According to ωB97X-D3(BJ), gaseous SBr2⁺ (doublet, cation of: sulfur dibromide) has a ZPE of 0.071 eV.

According to ωB97X-D3(BJ), gaseous WF2Cl2⁻ (doublet, anion of: dichlorodifluorotungsten) has a ZPE of 0.169 eV, a harmonic frequency of the softest vibrational mode of 81 1/cm and a highest harmonic frequency ω_max of 669 1/cm.